First-principles data

* ilmenite-type AgSbO3: r2SCAN mean electron effective mass 0.25 m_e
* Pb2HfSnO6 in P4mm: rSCAN mean electron effective mass 0.34 m_e
* Na3AsSe3 in P213, +2.4% biaxial strain in the (001) plane, other dimensions held: LDA (remark: doubtful: the k-points may have missed a band edge, or a crossing of bands) mean electron effective mass 2.31 m_e
* NaAgNb2O6 in R3: WC (remark: doubtful) mean electron effective mass 0.78 m_e